[r2SCAN on r2SCAN+rVV10 geometries] bare Pnma-NiSi(010) (shortest cell edge along b), surface Si atom (bonded to 4 Ni and Si, and to Zr of the adsorbate; 0.2 Å above the adsorbate-free surface's top heavy atom) beside intact adsorbed Zr(NEtMe)4, 0.44 nm⁻² coverage (remark: the thin slab distorts; the surface is metastable, as it has a lower form; partly dissociated, with a bond stretched by over 18%): initial-state Bader charge of Si (no core hole) = 0.00 e, Bader charge on Si in the core-hole state, including the charge of the hole = -0.68 e
[r2SCAN+rVV10] hydroxylated monoclinic HfO2(-111), with 2.3 terminal OH and 2.3 bridging OH per nm², reaction OH* + NH3 → NH2* + H2O (surface group's replacement), 1.31 nm² cell: highest occupied orbital energy E_HOMO of the unreacted slab (vacuum level at zero) = -7.02 eV, E_LUMO − E_vac of the slab before reaction = -2.18 eV, ε_HOMO of the product slab relative to the vacuum level after removal of any volatile product = -5.67 eV, lowest unoccupied energy level of the product slab with respect to vacuum, without any gaseous by-product = -1.92 eV
[HSE06 on r2SCAN geometries] amorphous indium zinc oxide with an atomic In:Zn ratio of 1:3, Zn atom (bonded to 4 O; 3.69 Å from the defect) at an O vacancy (charge +2; the missing O was bonded to 4 Zn; nearest metals Zn at 2.2 Å, Zn at 2.4 Å, Zn at 2.5 Å, Zn at 2.8 Å and Zn at 3.5 Å) (remark: such values missed their lab check; a learned potential made the glass; the sign means little, as η is near 1): nuclear quadrupole coupling constant C_Q of ⁶⁷Zn = -27.3 MHz
[r2SCAN molecular dynamics] Si3N4, primary knock-on silicon atom, one simulation in a β-Si3N4-type supercell of 182 atoms at 0 K, 106 eV transferred to an atom bound to 4 nitrogen atoms, directed roughly 3° off [0001] and 31° off the direction of a bonded atom, along a line passing 0.1 Å from the silicon atom 2.9 Å further on: potential energy increase ΔU with respect to the ideal lattice after 36.84 fs = 59.23 eV, potential energy increase ΔU with respect to the ideal lattice after 55.32 fs = 75.06 eV, potential energy increase ΔU with respect to the ideal lattice after 83.38 fs = 67.69 eV, potential energy increase ΔU with respect to the ideal lattice after 123.72 fs = 56.89 eV, potential energy increase ΔU with respect to the ideal lattice after 183.8 fs = 54.97 eV, potential energy increase ΔU with respect to the ideal lattice after 276.33 fs = 43.58 eV
[optB88-vdW//rev-vdW-DF2] Al(CH3)3/Pt(111) (remark: the same calculation in rev-vdW-DF2 missed its lab check; a bond is so stretched that an adsorbate may be little more than its pieces): energy of adsorption (negative = exothermic) = -2.68 eV, formation energy relative to Al(s), CH4(g) and H2(g) = -0.86 eV
[r2SCAN] intergranular diffusion of Ag along the Σ9 (221)[1-10] symmetric tilt boundary in fcc Rh (remark: this method missed its lab check): segregation energy, E_seg, with respect to the most stable bulk site in Rh (negative for attraction) = -0.34 eV
[LAK on r2SCAN geometries] amorphous In-Ga-Zn oxide (In:Ga:Zn = 4:2:3), In atom (bonded to 5 O; to 6 O without the defect; 2.57 Å from the defect) at an O vacancy holding one H (charge -1; as H on metal; the missing O was bonded to 1 In, 1 Ga and 1 Zn; nearest metals Ga at 1.8 Å, Zn at 2.5 Å, In at 2.6 Å, Zn at 3.0 Å and In at 3.5 Å) (remark: such values missed their lab check, which had only other elements; a learned potential made the glass; it may ionize in a larger cell; metals trap two of the electrons, and in HSE06 such forms are almost never as stable as charge +1): ¹¹⁵In C_Q = -183 MHz
[r2SCAN] InGaZnO4 (No. 10), magnesium dopant on a zinc site complexed with an indium-site vacancy (Mg_Zn–V_In), ordered cation arrangement, at the In site with 6 O nearest neighbours, mean distance 2.19 Å, net magnetization 1 μB in charge state -2 and 0 μB in charge state -3 (remark: the same atoms are lower as another defect; the pair isn't bound at some charges; such barriers missed their lab check, and real ones can be far lower): electron capture barrier E_b (classical, CCD, initial charge state q = -2) = 0.20 eV
[LAK ΔSCF on r2SCAN geometries] amorphous HfO2/amorphous SiO2 stack sandwiched between TiN(001) electrodes with 1.7 additional oxygen atoms/nm², Si atom (bonded to 3 O at 1.64 to 1.65 Å and 1 N at 1.67 Å; bonded to the added N; 3.6 Å into the amorphous SiO2 from the electrode's outer plane) at N on O's site (2.1 Å into the amorphous SiO2 from the electrode's outer plane) in a stack (remark: atoms' shifts narrowly missed their lab check; one small model of the interface; the stack has a lower, rebuilt form; the frozen core made Si's shifts 12% too large in test molecules): Si 2p core-level shift relative to the same atom in the defect-free structure = -0.95 eV
[RPBE//rev-vdW-DF2] surface reaction SiH2I2* → SiH2I* + I* on silicon-terminated NbSi2(10-12) precovered with 3.9 N(CH3)2/nm², in-plane cell area 1.53 nm² (remark: an adsorbed state may be short-lived; it may split as it lands; the layer rearranges into a higher form than its reference, and a lower one may exist; only an estimate, as no saddle converged; the reactant is unbound in this method, so this means little): activation barrier relative to the adsorbed reactant = 2.10 eV
[rev-vdW-DF2] bare WC(0001), ending in W, ordered monolayer of the amine C4H11N (R-NH2 → RNH2*, R = butyl) (remark: not checked against measurements; a small difference, which magnifies errors): incremental reaction energy per added molecule (3.90 → 4.55 nm⁻², negative if exothermic) = -1.1 eV, incremental reaction energy per added molecule (4.55 → 5.47 nm⁻², negative if exothermic) = -0.7 eV
[transition-state theory with Eckart tunneling on r2SCAN-D4//ωB97X-D3(BJ)] the gas-phase ligand exchange HfI4 + GeH4 → HfHI3 + GeH3I (remark: not checked against measurements): log10 rate constant (cm3 molecule-1 s-1, 100 °C, high-P limit) = -31.2, log10 rate constant (cm3 molecule-1 s-1, 200 °C, high-P limit) = -27.4, log10 rate constant (cm3 molecule-1 s-1, 300 °C, high-P limit) = -24.9, log10 rate constant (cm3 molecule-1 s-1, 400 °C, high-P limit) = -23.1